Calculated properties

Task: estimate the r²SCAN result for an O atom (bonded to 4 In; 3.56 Å from the defect) at an O vacancy holding one H (charge -1; as H on metal; the missing O was bonded to 4 In; nearest metals In at 2.2 Å, In at 2.4 Å, In at 2.5 Å, In at 2.6 Å and In at 2.6 Å) in amorphous In-Ga-Zn oxide (In:Ga:Zn = 10:1:1) (remark: not checked against measurements; a learned potential made the glass; it may ionize in a larger cell; metals trap two of the electrons, and in HSE06 such forms are almost never as stable as charge +1; without the cell's charged background, about 0.2 eV higher per unit of positive charge; with the core hole its sign may differ).
Answer: initial-state O 1s core-level binding energy shift relative to the O average in the defect-free film -0.01 eV and initial-state O 1s core-level shift (CLS) from the same atom's binding energy in the pristine structure 0.02 eV

Q: What does r²SCAN give for an O atom (bonded to 3 Ga; 2.35 Å from the defect) at interstitial H (charge -1; as H on metal; nearest metals Ga at 1.5 Å, Ga at 2.5 Å, Zn at 2.8 Å, Ga at 3.3 Å and Ga at 3.4 Å) in amorphous InGaZnO4 of low density (5.53 g/cm³) (remark: not checked against measurements; a learned potential made the glass; usually not the lowest form at this charge; includes a lasting rearrangement of the glass; without the cell's charged background, about 0.2 eV higher per unit of positive charge; with the core hole its sign may differ)?
A: The initial-state O 1s core-level binding energy shift relative to the O average in the defect-free film is 0.64 eV and the initial-state O 1s core-level shift (CLS) from the same atom's binding energy in the pristine structure is -0.15 eV.

Q: What does r²SCAN give for an O atom (bonded to 4 In; 3.98 Å from the defect) at an O vacancy (charge +2; the missing O was bonded to 3 In; nearest metals In at 2.3 Å, In at 2.4 Å, In at 2.5 Å, In at 2.8 Å and Ga at 3.7 Å) in amorphous indium-gallium oxide (3:1 In:Ga) (remark: not checked against measurements; a learned potential made the glass; without the cell's charged background, about 0.2 eV higher per unit of positive charge; with the core hole its sign may differ)?
A: The initial-state O 1s core-level binding energy shift relative to the O average in the defect-free film is 0.16 eV and the initial-state O 1s core-level shift (CLS) from the same atom's binding energy in the pristine structure is 0.57 eV.

Task: estimate the r²SCAN result for an O atom (bonded to 2 Ga and 1 Zn; 3.95 Å from the defect) at interstitial H (charge +1; as a hydroxyl; nearest metals Ga at 2.5 Å, Zn at 2.7 Å, In at 2.8 Å, Ga at 3.4 Å and Ga at 3.4 Å) in amorphous 1:3:2 indium-gallium-zinc oxide (remark: not checked against measurements; a learned potential made the glass; without the cell's charged background, about 0.2 eV higher per unit of positive charge; with the core hole its sign may differ).
Answer: initial-state O 1s core-level binding energy shift relative to the O average in the defect-free film 0.23 eV and initial-state O 1s core-level shift (CLS) from the same atom's binding energy in the pristine structure -0.01 eV

Q: What does r²SCAN give for an O atom (bonded to 1 In and 2 Ga; 2.85 Å from the defect) at interstitial H (charge -1; as H on metal; nearest metals Zn at 1.8 Å, In at 1.9 Å, Zn at 2.8 Å, Ga at 3.0 Å and Zn at 3.2 Å) in amorphous 1:2:1 indium-gallium-zinc oxide (remark: not checked against measurements; a learned potential made the glass; usually not the lowest form at this charge; includes a lasting rearrangement of the glass; without the cell's charged background, about 0.2 eV higher per unit of positive charge; with the core hole its sign may differ)?
A: The initial-state O 1s core-level binding energy shift relative to the O average in the defect-free film is -0.15 eV and the initial-state O 1s core-level shift (CLS) from the same atom's binding energy in the pristine structure is -0.33 eV.

Q: What does r²SCAN give for an O atom (bonded to 2 In and 2 Zn; 3.18 Å from the defect) at an O vacancy (charge 0; the missing O was bonded to 2 In and 2 Zn; nearest metals Zn at 1.6 Å, In at 1.9 Å, In at 2.2 Å, Zn at 2.4 Å and In at 3.5 Å) in amorphous 2:1:1 indium-gallium-zinc oxide (remark: not checked against measurements; a learned potential made the glass; with the core hole its sign may differ)?
A: The initial-state O 1s core-level binding energy shift relative to the O average in the defect-free film is 0.37 eV and the initial-state O 1s core-level shift (CLS) from the same atom's binding energy in the pristine structure is 0.15 eV.

Q: What does r²SCAN give for an O atom (bonded to 1 In and 3 Zn; 3.94 Å from the defect) at interstitial H (charge +1; as a hydroxyl; nearest metals Zn at 2.4 Å, In at 2.5 Å, Zn at 2.6 Å, In at 2.6 Å and In at 2.7 Å) in amorphous indium-zinc oxide (1:1 In:Zn) (remark: not checked against measurements; a learned potential made the glass; without the cell's charged background, about 0.2 eV higher per unit of positive charge; with the core hole its sign may differ)?
A: The initial-state O 1s core-level binding energy shift relative to the O average in the defect-free film is -0.07 eV and the initial-state O 1s core-level shift (CLS) from the same atom's binding energy in the pristine structure is 0.32 eV.

Q: What does r²SCAN give for an O atom (bonded to 4 In; 3.44 Å from the defect) at an O vacancy holding one H (charge +1; as H on metal; the missing O was bonded to 2 In and 1 Ga; nearest metals In at 2.0 Å, In at 2.1 Å, Ga at 2.8 Å, In at 3.1 Å and Ga at 3.2 Å) in amorphous indium-gallium oxide (2:1 In:Ga) (remark: not checked against measurements; a learned potential made the glass; includes a lasting rearrangement of the glass; without the cell's charged background, about 0.2 eV higher per unit of positive charge; with the core hole its sign may differ)?
A: The initial-state O 1s core-level binding energy shift relative to the O average in the defect-free film is -0.58 eV and the initial-state O 1s core-level shift (CLS) from the same atom's binding energy in the pristine structure is 0.01 eV.

Q: What does r²SCAN give for an O atom (bonded to 3 Ga; 2.86 Å from the defect) at an O vacancy holding one H (charge -1; as H on metal; the missing O was bonded to 3 Ga; nearest metals Ga at 1.4 Å, Ga at 1.6 Å, Ga at 2.2 Å, Ga at 3.4 Å and Zn at 3.4 Å) in amorphous gallium-zinc oxide (2:1 Ga:Zn) (remark: not checked against measurements; a learned potential made the glass; metals trap two of the electrons, and in HSE06 such forms are almost never as stable as charge +1; without the cell's charged background, about 0.2 eV higher per unit of positive charge; with the core hole its sign may differ)?
A: The initial-state O 1s core-level binding energy shift relative to the O average in the defect-free film is -0.21 eV and the initial-state O 1s core-level shift (CLS) from the same atom's binding energy in the pristine structure is -0.11 eV.

Task: estimate the r²SCAN result for an O atom (bonded to 3 In and 1 Zn; 3.87 Å from the defect) at interstitial H (charge +1; as a hydroxyl; nearest metals In at 2.6 Å, Ga at 2.6 Å, In at 2.8 Å, In at 3.1 Å and In at 3.1 Å) in amorphous 3:2:1 indium-gallium-zinc oxide (remark: not checked against measurements; a learned potential made the glass; includes a lasting rearrangement of the glass; without the cell's charged background, about 0.2 eV higher per unit of positive charge; with the core hole its sign may differ).
Answer: initial-state O 1s core-level binding energy shift relative to the O average in the defect-free film 0.11 eV and initial-state O 1s core-level shift (CLS) from the same atom's binding energy in the pristine structure -0.08 eV

Q: What does r²SCAN give for an O atom (bonded to 2 In and 1 Ga; 3.50 Å from the defect) at interstitial H (charge +1; as a hydroxyl; nearest metals Zn at 2.3 Å, Ga at 2.4 Å, Ga at 2.7 Å, Zn at 2.9 Å and Zn at 3.1 Å) in amorphous 1:1:2 indium-gallium-zinc oxide (remark: not checked against measurements; a learned potential made the glass; includes a lasting rearrangement of the glass; without the cell's charged background, about 0.2 eV higher per unit of positive charge; with the core hole its sign may differ)?
A: The initial-state O 1s core-level binding energy shift relative to the O average in the defect-free film is 0.44 eV and the initial-state O 1s core-level shift (CLS) from the same atom's binding energy in the pristine structure is 0.38 eV.

Q: What does r²SCAN give for an O atom (bonded to 1 In and 3 Zn; 3.50 Å from the defect) at interstitial H (charge +1; as a hydroxyl; nearest metals Zn at 2.4 Å, In at 2.8 Å, Zn at 2.8 Å, Zn at 2.8 Å and In at 2.9 Å) in amorphous indium-zinc oxide (1:5 In:Zn) (remark: not checked against measurements; a learned potential made the glass; includes a lasting rearrangement of the glass; without the cell's charged background, about 0.2 eV higher per unit of positive charge; with the core hole its sign may differ)?
A: The initial-state O 1s core-level binding energy shift relative to the O average in the defect-free film is 0.09 eV and the initial-state O 1s core-level shift (CLS) from the same atom's binding energy in the pristine structure is 0.20 eV.